First-principles data

| formula | case | method | remark | log₁₀(r(Ru(0001))/r(hydroxylated Si3N4)), T = 150 °C | log₁₀(r(Ru(0001))/r(hydroxylated Si3N4)), T = 250 °C | log₁₀(r(Ru(0001))/r(hydroxylated Si3N4)), T = 350 °C |
|---|---|---|---|---|---|---|
| clean Ru(0001) vs. β-Si3N4(0001) (6.0 OH/nm², 6.0 NH/nm²) | initial uptake of bis(ethylcyclopentadienyl)ruthenium after the inhibitor acetic acid (100 Pa; a full layer wherever it stays), precursor supplied at 10 Pa | transition-state theory on r2SCAN+rVV10 (no better than guessing on published processes) | this method missed its lab check on sticking probabilities; first steps on ideal surfaces, not a film's selectivity; the slab has a lower form; this approach missed its lab check on selectivity; uptake on Ru(0001) is rough | -16.1 | -14.3 | -13.1 |